isolated slab with 6 metal-atom layers built from bulk P21/c ZrO2 in the (001) orientation, dopants in the middle layers: 1 Ge for Zr in a bare 2×1 cell of 54 Å²; r2SCAN+rVV10 (remark: not checked against measurements; the doped film is only metastable); solution energy E_sol of Ge from rutile-type GeO2, with release of monoclinic ZrO2 0.632 eV per Ge; doping-induced change in vacuum-level offset (absolute value) 0.16 eV
(110) surface of tungsten with a 2×1 superstructure of oxygen in threefold hollows at half-monolayer coverage, N atom (in C6H18HfN3; bonded to 2 C and Hf; one of 2 alike) of the adsorbed product of the step Hf(NMe2)4 → Hf(NMe2)3* + NMe2*, at a coverage of 0.88/nm²; r2SCAN+rVV10 (remark: the product may have lower forms); nitrogen–carbon bond length 1.45 angstrom; nitrogen–hafnium bond length 2.04 angstrom; height along the surface normal, measured from the adsorbate-free slab's topmost heavy atom 3.0 angstrom
decomposition of *HCOOH to *HCO and *OH on CO-modified Ir(111) (CO coverage 3.9 nm⁻²), periodic surface cell of 1.03 square nanometres; harmonic transition-state theory on optB88-vdW//rev-vdW-DF2 (remark: the same calculation in rev-vdW-DF2 missed its lab check on clean surfaces' barriers); 200 °C forward rate constant, log10(k/s⁻¹) 7.1; 300 °C forward rate constant, log10(k/s⁻¹) 7.9; 400 °C forward rate constant, log10(k/s⁻¹) 8.6; log10(k_rev/s⁻¹) at 300 °C, per site at unit coverages 10.9
reaction 1/2 [ScCl3]2(g) + 5/2 SiH2Cl2(g) → ScSi(s) + 3/2 SiHCl3(g) + 7/2 HCl(g); optB88-vdW//rev-vdW-DF2 (remark: this method missed its lab check, putting depositions too far uphill); ΔE_elec of reaction 4.10 eV; reaction Gibbs energy at 200 °C with all gaseous species at partial pressures of 1 bar 3.03 eV; reaction Gibbs energy at 300 °C with all gaseous species at partial pressures of 1 bar 2.83 eV; reaction Gibbs energy at 400 °C with all gaseous species at partial pressures of 1 bar 2.62 eV